Calculated properties

With ωB97X-D3(BJ), we obtain for the reactant-side complex (gas-phase ligand exchange, InF3 + SiH3N(CH3)2 → In(N(CH3)2)F2 + SiH3F) (spin-zero state) a silicon–fluorine distance for the bond that the reaction forms of 3.09 Å and a silicon-fluorine bond order from Mayer analysis for the bond that the reaction forms of 0.04. Calculations on the first transition state in the aqueous cleavage of the Si-F bond of Si(OH)3-F by water (helped by NH4⁺) (3 further explicit waters, etchant at 1 mol/L, associative path; at this point: Si-O forms) with B3LYP-D4/C-PCM yield a d(Si–F) for the bond to the leaving group of 1.635 Å, a magnitude of the imaginary vibrational frequency of 61 cm⁻¹, an incipient Si–O bond length of 2.380 Å and an angle θ between the incipient bond and the bond to the leaving group (LG) of 178 degrees.